{"formula": "Cl2 Nb1 Te2", "sg": "C2/m", "xc": "r2SCAN+D3(BJ)", "mean distance from the Te site to its first shell of neighbours [Å]": 2.644}
{"formula": "In1 Sb1 Te3", "sg": "P21/m", "xc": "DFT-PBEsol", "mean distance from the Te site to its first shell of neighbours [Å]": 3.023}